Calculated properties

HfTe2 [P-3m1], neutral Te vacancy, 27-atom cell, Hf-rich by DFT (r2SCAN) (remark: doubtful: it includes the strain energy of another functional's geometry) -> energy of formation 1.47 eV
rhombohedral ordered AlSe₀.₅S₀.₅ [R3m], neutral Al-on-S antisite defect, 28 atoms per supercell, pure elements as reference by PBE+D3(BJ) -> energy of formation 4.59 eV